Calculated properties

formula; symmetry; theory; result
KCr21S36; P-3m1; r2SCAN; volume per atom 21.0 Å3/atom
NbO(AsO4); P4/n; r2SCAN+rVV10; "electron self-trapping energy 0.20 eV; electron polaron level below the CBM 1.20 eV"
NaGaOS; Cmc21; HSE06; theoretical minimum direct band gap 4.19 eV
AlSi3C3N; P3m1; G0W0@r2SCAN; "theoretical smallest direct gap from G0W0 with spin-orbit coupling 4.68 eV; theoretical energy of the minimum direct gap above Eg in G₀W₀ with SO coupling 1.24 eV"